Relaxed structures from a DFT study of the aqueous equilibrium [Co(NH3)4(H2O)2]²⁺ + NH3 ⇌ [Co(NH3)5(H2O)]²⁺ + H2O

They can include metastable forms and fragments. Learned potentials proposed many of the starting structures.

A dissolved species with 12 outer waters (1 Co, 41 H, 5 N and 13 O atoms, charge +2, doublet), relaxed in B3LYP-D4 in a continuum of water:
60
pbc="F F F"
Co -0.149 0.467 0.539
N 1.258 1.865 0.862
H 1.494 2.381 0.012
H 2.134 1.467 1.211
H 0.969 2.562 1.552
N 1.272 -0.854 -0.006
H 0.953 -1.454 -0.771
H 2.12 -0.395 -0.345
H 1.557 -1.484 0.753
N -0.085 -0.138 2.741
H -0.277 0.645 3.369
H 0.82 -0.519 3.021
H -0.776 -0.859 2.961
N -1.559 -0.913 0.19
H -1.799 -0.981 -0.799
H -2.433 -0.708 0.678
H -1.265 -1.85 0.486
N -1.564 1.861 0.865
H -1.356 2.74 0.378
H -1.632 2.095 1.859
H -2.504 1.57 0.573
O -0.057 1.023 -1.912
H -0.698 1.713 -2.193
H -0.363 0.201 -2.36
O -1.928 2.972 -2.593
H -1.767 3.405 -3.444
H -1.58 3.595 -1.903
O -0.406 -3.638 0.9
H -0.728 -4.485 1.241
H 0.427 -3.439 1.404
O -0.171 -3.48 -1.824
H 0.757 -3.65 -2.042
H -0.225 -3.556 -0.839
O 1.813 4.551 -1.502
H 2.08 3.654 -1.827
H 2.451 4.769 -0.806
O 1.625 -2.459 4.883
H 2.219 -1.755 5.189
H 0.736 -2.13 5.092
O -3.356 0.538 -2.626
H -2.883 1.397 -2.641
H -2.656 -0.133 -2.761
O -0.773 4.442 -0.64
H -1.076 5.35 -0.493
H 0.177 4.518 -0.918
O 2.385 2.029 -2.415
H 3.019 1.568 -1.846
H 1.511 1.583 -2.248
O 3.907 -4.784 1.806
H 3.689 -5.457 1.142
H 4.73 -4.385 1.484
O -1.138 -1.251 -3.05
H -0.792 -2.071 -2.61
H -1.016 -1.392 -4
O 1.874 -2.917 2.147
H 2.598 -3.573 2.037
H 1.797 -2.753 3.114
O -4.287 0.672 -0.034
H -3.999 0.587 -0.976
H -5.072 1.239 -0.064
